Calculated properties

tetragonal LiYO₂ was studied in DFT-r2SCAN (remark: doubtful), where its orientationally averaged effective hole mass (harmonic average) equals 0.936 mₑ.

Within DFT (LDA), tetragonal Rh₈CuNi [P4/mmm, tetragonal] (at 16 GPa) is found to have an electronic density of states near the Fermi level (within about 0.2 eV) of 1.277 states/eV per atom.

Within DFT-HSE06, trigonal BeCdHgSe₃ [P3m1, trigonal] (-0.5% biaxial strain in the (0001) plane) is found to have a m_e* of 0.11 mₑ.

Within DFT-r2SCAN, tetragonal NaGeO [I4/mmm, tetragonal] is found to have a V/N of 16.6 Å3/atom.

Ti3MoN4 [R-3m] was studied in MACE-MPA-0 (machine-learned potential), where its Voigt–Reuss–Hill shear modulus equals 125.4 GPa, its modulus of elasticity (Hill average) equals 323.5 GPa, its C11 equals 430.5 GPa, its C12 equals 163.7 GPa, its C13 equals 196.8 GPa and its C33 equals 336.6 GPa.

Within DFT-HSE06, rhombohedral HgZn₃S₂Se₂ [R3m, rhombohedral] is found to have a lattice parameter a of 3.996 Å, a length of lattice vector c of 39.77 Å, a density ρ of 5.606 g/cm3, an average nearest-neighbor distance ⟨d_NN⟩ of 2.415 Å, a shortest S–neighbor distance in the first coordination shell of 2.342 Å and a first-shell S bond distance (max.) of 2.415 Å.

Within DFT-HSE06, monoclinic Y₄Li₄Se₃STe₄ [Pm, monoclinic] is found to have a formation energy of -1.68 eV per atom.

Within DFT-PBEsol, Ge4Sn2S3Se3 [Cm] (remark: without LO-TO splitting) is found to have a top zone-centre optical mode of 268 cm⁻¹.